Simulation summary

Ga2Te2Se (Cc); WC (remark: doubtful: it includes the strain energy of another functional's geometry); Ga2Se3–Ga2Te3 mixing energy (Cc endmembers as reference): 8.363 meV atom⁻¹
D03 triiron silicide; r²SCAN+rVV10; near-Fermi-level density of states (DOS, window half-width ≈ 0.4 eV): 0.724 states/eV per atom; spin polarisation in the vicinity of the Fermi level: -40.31 %; largest atomic spin magnetic moment: 2.650 μB; vs experiment: ordered moment = 2.15 μB (Cu2MnAl type, for Fe, Fe II site)
Ta2CN (Cmc21), (110) surface plane, 8.2 Å thick film; HSE03; WF: 2.90 eV
Sr2OI2 (Ibam), S on the I site, sublattice concentration 1/12; r²SCAN+rVV10 (remark: doubtful: it includes the strain energy of another functional's geometry); substitution energy E_sub: 2.13 eV